Computed values

[rVV10] ScSbSe3 [No. 11]: CBM effective mass = 0.67 m_0
[DFT-PBEsol] In2Ga2AlAs5 [No. 119] (remark: doubtful: the gap is so narrow that the bands may be inverted): CBM effective mass = 0.02 m_0
[HLE17] NaSnP [No. 160]: CBM effective mass = 0.32 m_0
[rSCAN] CaInSiH [P3m1]: CBM effective mass = 0.26 m_0
[DFT-PBEsol] BeCd2Se3 [P3m1]: CBM effective mass = 0.10 m_0
[r2SCAN+D3(BJ)-ATM] In2SiGeO6 [P31m]: CBM effective mass = 0.30 m_0
[DFT (r2SCAN)] MgCd3Te2SSe [No. 6]: CBM effective mass = 0.14 m_0
[AM05] NaMgRhH6 [No. 216]: CBM effective mass = 0.48 m_0
[DFT-PBEsol] InGa5P6 [R3]: CBM effective mass = 0.16 m_0
[DFT-PBEsol] PbCd3S4 [I-42m]: CBM effective mass = 0.67 m_0
[DFT (r2SCAN)] Cs3Nb2BiO9 [No. 164]: CBM effective mass = 0.34 m_0
[DFT-PBEsol] Rb2CP2 [No. 12] (remark: doubtful): CBM effective mass = 1.26 m_0
[DFT (r2SCAN)] Cu2CdSiSe4 [No. 121]: CBM effective mass = 0.11 m_0
[DFT (r2SCAN)] MgAl2SnAs4 [I-42m]: CBM effective mass = 0.35 m_0
[MS-PBEl] MgZn2CdTe4 [No. 6]: CBM effective mass = 0.11 m_0
[DFT (LDA)] TlIn2H3F6 [No. 12]: CBM effective mass = 0.54 m_0
[r2SCAN+D3(BJ)-ATM] Cs4BeSb2 [No. 166]: CBM effective mass = 0.34 m_0
[DFT (LDA)] ScIn2N3 [Cmc21]: CBM effective mass = 0.22 m_0
[DFT-PBEsol] In2Al5Sb4As3 [No. 160] (remark: doubtful: the gap is so narrow that the bands may be inverted): CBM effective mass = 0.04 m_0
[DFT (r2SCAN)] Sc3In2YN6 [No. 164]: CBM effective mass = 0.53 m_0
[DFT (r2SCAN)] K3TlBr4 [No. 221]: CBM effective mass = 0.41 m_0
[TASK] CsPbAlCl6 [No. 149]: CBM effective mass = 2.03 m_0
[DFT (r2SCAN)] CsK2P [No. 225] (remark: doubtful): CBM effective mass = 0.21 m_0
[PBEsol+SOC] Ca2GeTe2F2 [No. 115]: CBM effective mass = 1.67 m_0
[DFT (r2SCAN)] CaZrO3 (calcium zirconium trioxide) [No. 167]: CBM effective mass = 0.74 m_0
[DFT (r2SCAN)] SnHg2ZnTe4 [No. 156] (remark: doubtful: the gap is so narrow that the bands may be inverted): CBM effective mass = 0.06 m_0
[DFT-PBEsol] GaVO4 (gallium orthovanadate) [No. 63] (remark: doubtful): CBM effective mass = 2.89 m_0
[DFT (LDA)] Pb2TeBr2 [No. 166]: CBM effective mass = 0.20 m_0
[DFT (r2SCAN)] LiNaSO4 [I-4]: CBM effective mass = 0.60 m_0
[vdW-DF-C09] ZrW2O8 (zirconium tungstate) [No. 164]: CBM effective mass = 0.77 m_0
[optPBE-vdW] Ag3SO4F [No. 215]: CBM effective mass = 0.42 m_0
[DFT-PBEsol] MgCdZn2Te3S [Cm]: CBM effective mass = 0.13 m_0